Simulation summary

According to DFT (r2SCAN), an H atom (of a hydroxyl; nearest O at 1.031 and 1.48 Å; its O has Zn at 1.92 Å (which has 4 O), Zn at 2.02 Å (4 O), In at 2.34 Å (6 O)) at interstitial H (charge +1; as a hydroxyl; nearest metals Zn at 2.3 Å, Zn at 2.4 Å, Zn at 2.5 Å, In at 2.6 Å and Zn at 2.7 Å) in a-InZnO (In:Zn = 1:2) (remark: such values missed their lab check, which had only other elements; a learned potential made the glass; includes a lasting rearrangement of the glass) has a ²H quadrupolar coupling constant (C_Q) of 0.129 MHz and an EFG asymmetry parameter η of 0.03. At the HSE06 on r2SCAN geometries level, an H atom (of a hydroxyl; nearest O at 0.992 and 1.64 Å; its O has Zn at 1.99 Å (which has 4 O), Zn at 2.01 Å (4 O), Zn at 2.18 Å (3 O)) at interstitial H (charge -1; as a hydroxyl; nearest metals Zn at 2.3 Å, Zn at 2.5 Å, Zn at 2.6 Å, Zn at 2.6 Å and Ga at 2.8 Å) in a-GaZnO (Ga:Zn = 1:1) (remark: such values missed their lab check, which had only other elements; a learned potential made the glass; metals trap two of the electrons) shows a ²H quadrupolar coupling constant (C_Q) of 0.210 MHz and an EFG asymmetry parameter η of 0.07. At the LAK on r2SCAN geometries level, an H atom (of a hydroxyl; nearest O at 0.972 and 2.58 Å; its O has In at 2.16 Å (which has 5 O), In at 2.29 Å (6 O), In at 2.46 Å (6 O)) at interstitial H (charge +1; as a hydroxyl; nearest metals In at 2.7 Å, In at 2.7 Å, In at 2.7 Å, In at 3.2 Å and In at 3.2 Å) in amorphous In-Ga-Zn oxide (In:Ga:Zn = 10:1:1) (remark: such values missed their lab check, which had only other elements; a learned potential made the glass; the structure isn't a minimum in HSE06) shows a ²H quadrupolar coupling constant (C_Q) of 0.286 MHz and an EFG asymmetry parameter η of 0.02. At the DFT (r2SCAN) level, an H atom (neighbours Ga at 1.57 Å (which has 4 O); nearest O at 2.54 and 2.63 Å) at interstitial H (charge -1; as H on metal; nearest metals Ga at 1.6 Å, Ga at 2.7 Å, Ga at 2.9 Å, Zn at 3.2 Å and Zn at 3.4 Å) in amorphous indium gallium zinc oxide with an atomic ratio of In:Ga:Zn = 1:2:1 (remark: such values missed their lab check, which had only other elements; a learned potential made the glass; usually not the lowest form at this charge) shows a ²H quadrupolar coupling constant (C_Q) of 0.074 MHz and an EFG asymmetry parameter η of 0.06.